[r2SCAN meta-GGA] CrO2(OH) [P1]: formation enthalpy = -1.56 eV atom⁻¹
[r2SCAN meta-GGA] tetragonal Gd-Pt-Zn compound GdPtZn2 [I4/mmm]: formation enthalpy = -0.60 eV atom⁻¹
[r2SCAN meta-GGA] orthorhombic YMnV2O6 (yttrium manganese vanadium oxide) [Pmc2_1]: formation enthalpy = -2.84 eV atom⁻¹
[DFT (PBE)] PbF2 [C2/m]: formation enthalpy = -2.27 eV atom⁻¹ [observed: PbF2 (phase not stated): formation enthalpy -159.5 kcal/mol, or -2.306 eV/atom (298 K)]
[r2SCAN meta-GGA] orthorhombic La3Pt2Ge5 (lanthanum platinum germanide) [Cmcm]: formation enthalpy = -1.02 eV atom⁻¹
[r2SCAN+U] orthorhombic NbMoO2F4 [Imm2]: formation enthalpy = -2.97 eV atom⁻¹
[r2SCAN meta-GGA] Ti5RuSb3 [P63/mcm]: formation enthalpy = -0.50 eV atom⁻¹
[r2SCAN+U] TiVF8 [P4/mmm]: formation enthalpy = -3.25 eV atom⁻¹
[r2SCAN+rVV10] rhombohedral KPd3Br7 (potassium palladium bromide) [R3]: formation enthalpy = -0.64 eV atom⁻¹
[r2SCAN+U] BaMnO2 [Pna21]: formation enthalpy = -2.39 eV atom⁻¹
[r2SCAN meta-GGA] orthorhombic Cs3AgSe2 (cesium silver selenide) [Ibam]: formation enthalpy = -1.00 eV atom⁻¹
[r2SCAN+U] rhombohedral PbMnCl6 (lead manganese chloride) [R-3]: formation enthalpy = -1.08 eV atom⁻¹
[r2SCAN+rVV10] PbBiO2Br [P4/nmm]: formation enthalpy = -1.29 eV atom⁻¹
[r2SCAN meta-GGA] o-B6S: formation enthalpy = -0.31 eV atom⁻¹
[r2SCAN+rVV10] rock-salt CoO [Fm-3m]: formation enthalpy = -1.11 eV atom⁻¹ [observed: formation enthalpy -237.9 kJ/mol, or -1.233 eV/atom]
[HSEsol] cubic KAu3S2 (potassium gold sulfide) [P2_13]: formation enthalpy = -0.44 eV atom⁻¹
[r2SCAN meta-GGA] BaUO3 [Pnma]: formation enthalpy = -3.41 eV atom⁻¹ [observed: BaUO3 (phase not stated): formation enthalpy -1690 kJ/mol (298.15 K, adopted value, derived from oxygen-rich BaUO3+x samples, solution calorimetry)]
[r2SCAN meta-GGA] cubic Y-Mn-In compound YMn4In [F-43m]: formation enthalpy = -0.11 eV atom⁻¹
[HSE06 hybrid DFT] SrLuCuTe3 [Pnma]: formation enthalpy = -1.38 eV atom⁻¹
[r2SCAN meta-GGA] EuRe4B4 [P42/n]: formation enthalpy = -0.34 eV atom⁻¹
[r2SCAN meta-GGA] GdPd6Pt2Bi [Amm2]: formation enthalpy = -0.47 eV atom⁻¹
[DFT (PBE)] rock-salt manganese(II) selenide: formation enthalpy = -0.36 eV atom⁻¹ [observed: formation enthalpy -0.802 eV/atom (298 K)]
[DFT (PBE)] rhombohedral AgF4 (silver fluoride) [R-3m]: formation enthalpy = -0.78 eV atom⁻¹
[r2SCAN meta-GGA] orthorhombic YCrSe3 (yttrium chromium selenide) [Pnma]: formation enthalpy = -1.47 eV atom⁻¹
[r2SCAN0] tetragonal lithium metaborate: formation enthalpy = -2.62 eV atom⁻¹ [observed: LiBO2 (P21/c): formation enthalpy -1032.2 kJ/mol (298.15 K)]
[HSE06 hybrid DFT] Sr2NiH5 [Pmn21]: formation enthalpy = -0.54 eV atom⁻¹
[r2SCAN+rVV10] orthorhombic Li2BeS2 (lithium beryllium sulfide) [Ibam]: formation enthalpy = -1.33 eV atom⁻¹
[DFT (PBE)] orthorhombic K3FeS4 (potassium iron sulfide) [Fmm2]: formation enthalpy = -0.78 eV atom⁻¹
[r2SCAN meta-GGA] trigonal SrCa2N2 (strontium calcium nitride) [P-3m1]: formation enthalpy = -0.82 eV atom⁻¹
[HSE06 hybrid DFT] trigonal La2AuO2F3 [P-3m1]: formation enthalpy = -3.20 eV atom⁻¹
[r2SCAN meta-GGA] GdC4 [C2/m]: formation enthalpy = -0.15 eV atom⁻¹
[r2SCAN meta-GGA] orthorhombic Mn2FeAuTe4 (manganese iron gold telluride) [P222_1]: formation enthalpy = -0.29 eV atom⁻¹